## gas-phase silylation Ni(tmeda)Cl2 + SiH4 → Ni(tmeda)(SiH3)Cl + HCl, tmeda: tetramethylethylenediamine
transition-state theory with Eckart tunneling on r2SCAN-D4//ωB97X-D3(BJ) results
remark: not checked against measurements; needs a change of spin, so may be far slower
log10 of the rate constant in cm³ molecule⁻¹ s⁻¹ (100 °C, triplet path, high-pressure limit): -31.7
log10 of the rate constant in cm³ molecule⁻¹ s⁻¹ (200 °C, triplet path, high-pressure limit): -27.8
log10 of the rate constant in cm³ molecule⁻¹ s⁻¹ (300 °C, triplet path, high-pressure limit): -25.3
log10 of the rate constant in cm³ molecule⁻¹ s⁻¹ (400 °C, triplet path, high-pressure limit): -23.4

## the gas-phase ligand exchange Al(CH3)2Cl + SiH2I2 → Al(CH3)ClI + SiH2ICH3
transition-state theory with Eckart tunneling on PW6B95-D3(BJ)//ωB97X-D3(BJ) results
remark: not checked against measurements
log10 of the rate constant in cm³ molecule⁻¹ s⁻¹ (100 °C, high-pressure limit): -25.8
log10 of the rate constant in cm³ molecule⁻¹ s⁻¹ (200 °C, high-pressure limit): -23.7
log10 of the rate constant in cm³ molecule⁻¹ s⁻¹ (300 °C, high-pressure limit): -22.2
log10 of the rate constant in cm³ molecule⁻¹ s⁻¹ (400 °C, high-pressure limit): -21.2